Ag$_3$Ni$_2$Co$_3$ (No. 65) | GGA-PBEsol | magnetization M 0.77 μ_B/atom